Computed values

According to r²SCAN, a Ga atom (bonded to 5 O; 3.37 Å from the defect) at an O vacancy (charge +2; the missing O was bonded to 2 In and 1 Zn; nearest metals Zn at 2.1 Å, In at 2.2 Å, In at 2.4 Å, Ga at 3.1 Å and Ga at 3.4 Å) in amorphous form of InGaZnO4 (remark: not checked against measurements; a learned potential made the glass; without the cell's charged background, about 0.2 eV higher per unit of positive charge; with the core hole its sign may differ) has an initial-state Ga 1s binding-energy shift (relative to its element's mean in the defect-free film) of 0.01 eV and an initial-state Ga 1s binding-energy shift (relative to the same atom without the defect) of 0.11 eV.
At the r2SCAN+rVV10 level, the reaction O-Co(C5H5)* + H2O → O-Co(OH)* + CpH (co-reactant's ligand exchange; following O-H* + CoCp2 → O-Co(C5H5)* + CpH; the grafted Co is bonded to one O and one OH of the surface) on hydroxylated (101) surface of α-cristobalite SiO2, 4.9 OH nm⁻², all single silanols (slab model with a 1.63 nm² lateral cell) (remark: the reference surface isn't in its lowest form; the reference surface relaxed to a lower form) shows a Bader charge of the reacting Co atom at the transition state of 1.30 e, a Bader charge of the reacting O atom at the transition state of -1.19 e and a Bader charge of the reacting H atom at the transition state of 0.40 e.